Calculated properties

Formula, Symmetry, Case, Theory, Remark, Result
gas-phase dipolar dissociation e⁻ + FeI(CO)3 → FeI(CO)2⁻ + CO⁺ + e⁻, -, -, PBE0-D3(BJ)//ωB97X-D3(BJ), not checked against measurements; the double hybrid and the other functionals disagree; a ground state's spin is unsure, "Eth (thermochemical, 0 K) 12.71 eV"
Ru_3 cluster on clean Si-Co-Si-trilayer-terminated CoSi2(111), -, most stable flat-lying geometry, r2SCAN+rVV10, the flat form isn't level, "minimum Ru-Ru interatomic distance in the cluster 2.55 angstrom; minimum distance to surface Si atoms 2.33 angstrom; net Bader charge of the cluster -1.55 e; ms of the cluster (Hirshfeld, net) 1.4 Bohr magnetons; E_adh, frozen free-cluster reference (positive = bound) 14.57 eV"
Pt5 cluster adsorbed on monolayer WSe2, -, lowest-energy 3D or upright configuration, r2SCAN+rVV10, -, "minimum Pt-Pt interatomic distance in the cluster 2.53 angstrom; minimum distance to surface Se atoms 2.34 angstrom; net Bader charge of the cluster -0.33 e; ms of the cluster (Hirshfeld, net) 1.8 Bohr magnetons; E_adh, frozen free-cluster reference (positive = bound) 4.49 eV"
hexagonal indium(III) nitride, "P6_3mc, #186", "deformation-type intrinsic stacking fault (I2) on (0001), free-electron density of 10×10²⁰ /cm³", r2SCAN meta-GGA, not checked against measurements, fault energy per unit area 71.6 mJ/m²
"Si(110), with one H on each top Si atom", -, "etch step (*Si)(*SiH)2SiF + HCl(g) → (*SiH)2SiClF + *SiH (HCl breaking the Si-Si back bond), 1.25 nm² cell", transition-state theory on rev-vdW-DF2//r2SCAN+rVV10, r2SCAN+rVV10 missed its lab check on barriers, "log10 of the rate of passage through the TS in s⁻¹ per free site from the gas-phase reactant at 1 Torr and 25 °C -25.6; log10 of the rate of passage through the TS in s⁻¹ per free site from the gas-phase reactant at 1 Torr and 250 °C -13.4; log10 of the rate of passage through the TS in s⁻¹ per free site from the gas-phase reactant at 1 Torr and 600 °C -6.7; log10 k (k in s⁻¹, reaction from the adsorbed state, 25 °C) -19.8; log10 k (k in s⁻¹, reaction from the adsorbed state, 250 °C) -6.3"
gaseous VO(OH), -, name: hydroxooxovanadium, binary-encounter-Bethe (BEB) theory on Hartree-Fock orbitals with an ωB97M-V threshold, not checked against measurements; Hartree-Fock's electronic state may differ from DFT's, "σ_ion (total, electron impact, 10 eV) 0.134 Å²; σ_ion (total, electron impact, 12 eV) 0.370 Å²; σ_ion (total, electron impact, 15 eV) 1.08 Å²; σ_ion (total, electron impact, 20 eV) 2.50 Å²; σ_ion (total, electron impact, 30 eV) 4.50 Å²; σ_ion (total, electron impact, 50 eV) 6.31 Å²"
the reaction cyclo[CH(CH2CH3)CH2CH2CH2CH2]* → cyclo[C(CH2CH3)CH2CH2CH2CH2]* + H* on Ru(10-15), -, -, RPBE//rev-vdW-DF2, "the reactant is unbound in this method, so this means little", "ETS − EIS, with the adsorbed reactant as initial state 0.62 eV"
Ta(HCl)(NH2) adsorbed on the N-terminated (10-11) surface of ε-TaN, -, -, rev-vdW-DF2, "some starts fell apart, so it may be short-lived", smallest bond length between Ta of the adsorbate and N of the surface 2.00 angstrom; nearest-neighbor distance from adsorbate Ta to surface Ta 2.82 angstrom; smallest bond length between N of the adsorbate and Ta of the surface 2.41 angstrom; Ta–Cl bond length in the adsorbate 2.60 angstrom; Cl–H bond length in the adsorbate 1.33 angstrom; Ta–N bond length in the adsorbate 2.09 angstrom
Au, Fm-3m, Y on Au's site, r2SCAN meta-GGA, the same calculation in PBEsol missed its lab check, "defect relaxation volume 8.4 Å3; dE_f/dε for biaxial strain in the (111) plane, tension positive -44 meV/%; strain derivative of the defect formation energy under uniaxial tension along [100] -5 meV/%"
cubic Ca3Ni4Ga4 intermetallic, "I-43m, #217", relaxed using the r2SCAN functional, r2SCAN + Boltzmann transport with a constant mean free path, "this method missed its lab check; the bands' parts of the mean Hall coefficient nearly cancel, so unequal scattering could change even its sign", low-field ordinary Hall constant at 295 K (positive if hole-like) -3.64 ×10⁻¹⁰ m³/C
rutile stannic oxide, "P4_2/mnm, #136", "Rh incorporated on the Sn sublattice (RhSn), charge -1, atom: Sn with 6 O at 2.04 to 2.09 Å, 3.2 Å from the defect", PBEsol ΔSCF on r2SCAN geometries, "such values missed their lab check, which had only other elements", ΔEB(Sn 3d) relative to the perfect crystal -0.56 eV
gas-phase ion-pair formation e⁻ + Hguan → (CH3)2CHNHC(N(CH3)2)NC(CH3)2⁺ + H⁻ + e⁻, -, "parent molecule: N,N'-diisopropyl-N'',N''-dimethylguanidine", B2GP-PLYP-D3(BJ)//ωB97X-D3(BJ), not checked against measurements, "Eth (thermochemical, 0 K) 7.36 eV"
gaseous NbEtF4, -, name: ethyltetrafluoroniobium, r2SCAN-D4//ωB97X-D3(BJ), not checked against measurements, IP_vert 10.34 eV; AIE 9.06 eV; vertical electron affinity 0.68 eV; AEA 1.36 eV; anion vertical electron detachment energy (VEDE) 1.79 eV
bixbyite yttrium(III) oxide, -, Ag interstitial (Ag(i)), DD-RSH-CAM, the guest may have taken a host atom's site; this charge state isn't settled, "nearest-neighbour distance dNN of Ag (neighbour: O), charge -2 2.27 angstrom"
a parallel bilayer of H-MoTe2 in AbA BcB stacking, -, "under a vertical pressure of 2 GPa, sites lettered from the bottom, anions in capitals", rev-vdW-DF2 with spin-orbit coupling, not checked against measurements, "valence-band maximum (VBM) at Γ vs. vacuum above the slab -4.858 eV; share of the VBM partial charge density in layer 1 from the bottom 47 %; share of the VBM partial charge density in layer 2 from the bottom 53 %; CBM energy at 0.60 of the distance from Γ to K, referenced to the top-surface vacuum level -4.079 eV; fraction of the CBM state localized on layer 1 from the bottom 64 %; fraction of the CBM state localized on layer 2 from the bottom 36 %"
gaseous MoHCl3⁺, -, "doublet, cation of: trichlorohydridomolybdenum", ωB97X-D3(BJ), -, stockholder (Hirshfeld) charge on Mo 0.79 e; stockholder (Hirshfeld) charge on H 0.00 e; lowest Hirshfeld partial charge on any Cl atom 0.04 e; max. Hirshfeld charge on one Cl atom 0.09 e; Hirshfeld spin on Mo 0.79; Hirshfeld spin on H 0.01
Cu(111) (clean surface), -, "full inhibitor layer of 3-hexyne (bound by hexyne → C6H9* + ½ H2), inhibitor coverage 2.7 nm⁻² (molecules), 1.48 nm² cell", rev-vdW-DF2//r2SCAN+rVV10, r2SCAN+rVV10 missed its lab check on layers' densities and losses, mean per-molecule reaction energy (ΔE) -0.41 eV; re-adsorption reaction energy of the least strongly bound molecule -0.18 eV
reaction Ti(N(CH3)2)2* + H* → Ti(N(CH3)2)* + HN(CH3)2* on Si-terminated TiSi(210) (axes b < c < a), -, -, harmonic transition-state theory on rev-vdW-DF2, "this method missed its lab check on barriers; only an estimate, as no saddle converged", "log10 kb (s⁻¹ per site, unit coverages) at 300 °C 6.8"
Hf0.5Zr0.5O2 with the monoclinic P21/c structure and dual cation substitution by Al (12.5%) and Nb (12.5%), -, "relaxed lattice parameters and positions (zero stress), one Hf12Zr12Al4Nb4O64 SQS, no configurational averaging", GGA-PBEsol, not checked against measurements, "min(apc, bpc, cpc) 5.048 angstrom; middle pseudocubic lattice parameter 5.087 angstrom; largest of the three pseudocubic cell lengths 5.278 angstrom"
non-crystalline InGaZnO4 formed by cooling at 3 kelvin per picosecond, -, "In atom (neighbours O at 2.09, 2.11, 2.11, 2.16 and 2.39 Å; nearest metal Zn at 3.13 Å; 3.92 Å from the defect) at interstitial H (charge +1; as a hydroxyl; nearest metals Zn at 2.3 Å, Ga at 2.4 Å, Zn at 2.4 Å, In at 2.6 Å and Zn at 2.7 Å)", HSE06 on r2SCAN geometries, "such values missed their lab check, which had only other elements; a learned potential made the glass; the sign means little, as η is near 1", ¹¹⁵In quadrupolar coupling constant C_Q 261 MHz; asymmetry ηQ of the quadrupole coupling tensor 0.99
surface-bound BH on the (110) facet of molybdenum, -, surface cell area 1.12 nm², rev-vdW-DF2, -, "E_f per adsorbate at 0.9 nm⁻² (average, referenced to BH3(g) and H2(g)) -1.66 eV; E_f per adsorbate at 5.3 nm⁻² (average, referenced to BH3(g) and H2(g)) -1.99 eV; E_f per adsorbate at 8.0 nm⁻² (average, referenced to BH3(g) and H2(g)) -1.95 eV; E_f per adsorbate at 10.7 nm⁻² (average, referenced to BH3(g) and H2(g)) -1.93 eV; E_f per adsorbate at 14.3 nm⁻² (average, referenced to BH3(g) and H2(g)) -1.89 eV; E_f per adsorbate at 16.9 nm⁻² (average, referenced to BH3(g) and H2(g)) -1.74 eV"
amorphous Al2O3 with 7.2×10¹⁴ OH/cm², -, "reaction O-H* + Mo(NMe2)4 → O-Mo(NMe2)3* + HNMe2 (Mo(NMe2)4 = tetrakis(dimethylamido)molybdenum) at a full inhibitor layer of acetylacetone (enol) (bound by Hacac + OH* → C5H7O2* + H2O; 3.6 per nm²), 1.11 nm² periodic slab, gas held at 10 Pa", transition-state theory on optB88-vdW//r2SCAN+rVV10, "not checked against measurements; a surface atom is drawn up, over an unknown barrier; an unconfirmed saddle; one patch of a glass that a learned potential made; the slab has a lower form; with estimated vibrations", "log10(r_net / s⁻¹) per site at 150 °C, competing reactions neglected -31.2; log10(r_net / s⁻¹) per site at 250 °C, competing reactions neglected -26.3; log10(r_net / s⁻¹) per site at 350 °C, competing reactions neglected -22.9"
bimolecular gas-phase O-transfer step from RhCl3 + N2O to RhOCl3 + N2, -, -, transition-state theory with Eckart tunneling on r2SCAN-D4//ωB97X-D3(BJ), the same calculation in ωB97M-V missed its lab check on rates; a ground state's spin is unsure, log₁₀[k∞(100 °C)/(cm³ molec⁻¹ s⁻¹)] -21.5; log₁₀[k∞(200 °C)/(cm³ molec⁻¹ s⁻¹)] -19.6; log₁₀[k∞(300 °C)/(cm³ molec⁻¹ s⁻¹)] -18.3; log₁₀[k∞(400 °C)/(cm³ molec⁻¹ s⁻¹)] -17.4
aqueous-phase oxidative attack of H2O2 on the Ge–Ge bond of a Ge(OH)3-GeH3 cluster representing germanium, -, "stepwise oxidative pathway, 1 M etchant, 3 added explicit waters", PBE0-D3(BJ)/SMD//B3LYP-D4, this method missed its lab check, "ΔGRC relative to isolated reactants (T = 25 °C) 16.7 kJ mol⁻¹; Gibbs free energy change for forming the intermediate adduct from the separated reactants at 25 °C 80.0 kJ mol⁻¹; relative free energy ΔG of transition state 2 (Ge–O formation with rupture of Ge–Ge and O–O) at 25 °C with the separated reactants taken as zero 110.0 kJ mol⁻¹; G_rel of the product complex (25 °C, reference: infinitely separated reactants) -337.2 kJ mol⁻¹"